Computed values

Calculations on a sheet of SbVSe4 [P2/m] (1 layer) with LDA (remark: doubtful: it includes the strain energy of another functional's geometry) yield an E_form of -0.32 eV/atom.
With MACE-MPA-0 (machine-learned potential), we obtain for 1T-tantalum disulfide (remark: doubtful: it includes the strain energy of another functional's geometry) an E_form of -1.03 eV/atom. In the lab, TaS2 (hexagonal) shows a formation enthalpy of -354 kJ/mol (298 K).
With PET-OMat-S (machine-learned potential), we obtain for PtTe [P6₃/mmc] an E_form of -0.22 eV/atom.
Calculations on TiV7Al4C4 [Pm] with SCAN (remark: doubtful: it includes the strain energy of another functional's geometry) yield an E_form of -0.63 eV/atom.
With RPBE, we obtain for LaRu₆Si₄Y [P6/mmm] (remark: doubtful: it includes the strain energy of another functional's geometry) an E_form of -0.58 eV/atom.
With PBEsol, we obtain for Al₂Au₂Pr [P4/nmm] an E_form of -0.70 eV/atom.
With PET-MAD-S 1.6 (machine-learned potential), we obtain for C₂HfTi [P4/mmm] an E_form of -1.04 eV/atom.
With rSCAN, we obtain for C₅Ge₃ [P4̄3m] an E_form of 0.67 eV/atom.
Calculations on GaSiTh [I4̄m2] with PBEsol yield an E_form of -0.65 eV/atom.
Calculations on BaO₂₀Sr [P422] with MACE-MPA-0 (machine-learned potential) (remark: doubtful: it includes the strain energy of another functional's geometry) yield an E_form of -0.59 eV/atom.
With PET-OMAD-S (machine-learned potential), we obtain for AlB₂In₅P₈ [Pm] an E_form of -0.07 eV/atom.
Calculations on a 2D sheet of S₆VY [Pm] (1 layer thick) with rVV10 (remark: doubtful: it includes the strain energy of another functional's geometry) yield an E_form of -0.93 eV/atom.